Formula	Symmetry	Method	Magnetic moment per atom [Bohr magnetons per atom]
beta-Mg₁₇Al₁₂	-	DFT (r2SCAN)	0.0
CaAgAs	P-62m, #189	r²SCAN+rVV10	0.0
botallackite (Cu₂(OH)₃Cl)	-	r²SCAN+rVV10	0.0
EuRhAs	P6₃/mmc, #194	DFT (r2SCAN)	0.0
CuAlCl4	P-42c	DFT (r2SCAN)	0.0
SrIr₂P₂	P3₂21, #154	DFT-PBE	0.0
NaLaTc2O6	Pmn21	r²SCAN+rVV10	0.0
Ba₂Ge	Fm-3m, #225	r²SCAN+rVV10	0.0
NiAuIn₂	P-3m1, #164	DFT (r2SCAN)	0.0
LiNbO₃	P-3, #147	hybrid DFT (HSE06)	0.0
Pb2CrO5	C2/m	DFT (r2SCAN)	0.0
Zr₃Si₂O₄	I4/mmm, #139	DFT-PBE	0.0
ordered Sr₀.₂Ca₀.₈O	I4/m, #87	hybrid DFT (HSE06)	0.0
Tl₂Fe₅O₉	P-3m1, #164	DFT (r2SCAN)	0.0
SrPt₂	P6/mmm, #191	DFT-PBE	0.0
RbCoO₂	Ima2, #46	r²SCAN+rVV10	0.0